Simulation summary

FeCo3Ni2Zn2N2 (Fmmm, orthorhombic) by HSE06 => electronic density of states near the Fermi level (within about 0.4 eV) 0.168 states/eV per atom, spin polarization ratio near the Fermi energy -29.92 %, largest on-site spin moment 2.833 Bohr magnetons
Fe5S4 (I4/m) by LDA => electronic density of states near the Fermi level (within about 0.4 eV) 1.127 states/eV per atom, spin polarization ratio near the Fermi energy -32.72 %, largest on-site spin moment 2.422 Bohr magnetons
In3GaN3Sb (Cm, monoclinic) by rVV10 (remark: doubtful) => electronic density of states near the Fermi level (within about 0.4 eV) 0.196 states/eV per atom
TaNb3P4O4 (Cm, monoclinic) by PBEsol => electronic density of states near the Fermi level (within about 0.4 eV) 0.364 states/eV per atom
rock-salt InSb (Fm-3m, cubic) by SCAN+rVV10 => electronic density of states near the Fermi level (within about 0.4 eV) 0.554 states/eV per atom
Hf3Rh6Zn2Ga (Immm, orthorhombic) by HSE06 => electronic density of states near the Fermi level (within about 0.4 eV) 0.338 states/eV per atom
TaCo3Al2 (P4/mmm, tetragonal) by HSE06 => electronic density of states near the Fermi level (within about 0.4 eV) 0.336 states/eV per atom, largest normal-mode wavenumber at the simulation cell's Brillouin-zone center 414.3 cm-1
CuAu3Ag8 (C2/m, monoclinic) by LDA (VWN) => electronic density of states near the Fermi level (within about 0.4 eV) 0.261 states/eV per atom
NiRhPt4Al6 (I4/mmm, tetragonal) by rev-vdW-DF2 => electronic density of states near the Fermi level (within about 0.4 eV) 0.367 states/eV per atom
Sc3Hf2AlRh6 (Immm), -3.6% biaxial strain in the (010) plane by r²SCAN+SOC => electronic density of states near the Fermi level (within about 0.4 eV) 0.438 states/eV per atom, strain energy per atom 5.052 meV atom⁻¹, mean in-plane normal stress in the tension-positive convention -2.928 GPa
CdHgO2 (P4/mmm, tetragonal) by HSE06 => electronic density of states near the Fermi level (within about 0.4 eV) 0.140 states/eV per atom, largest normal-mode wavenumber at the simulation cell's Brillouin-zone center 368.4 cm-1, CdO–HgO mixing energy (Fm-3m endmembers as reference) 9.514 meV atom⁻¹
CaMgTi4O8 (Amm2, orthorhombic) by LDA => electronic density of states near the Fermi level (within about 0.4 eV) 0.431 states/eV per atom
LaNiO3 (R-3c) by PBEsol => electronic density of states near the Fermi level (within about 0.4 eV) 0.390 states/eV per atom, spin polarization ratio near the Fermi energy -11.40 %, largest on-site spin moment 0.202 Bohr magnetons
Ca2CoNiN2 (Pmmm, orthorhombic) by PBEsol => electronic density of states near the Fermi level (within about 0.4 eV) 0.606 states/eV per atom
Cd2C (Fm-3m) by HISS => electronic density of states near the Fermi level (within about 0.4 eV) 0.042 states/eV per atom, largest normal-mode wavenumber at the simulation cell's Brillouin-zone center 425.9 cm-1
In3Al3N5Sb (Cm, monoclinic) by r2SCAN => electronic density of states near the Fermi level (within about 0.4 eV) 0.100 states/eV per atom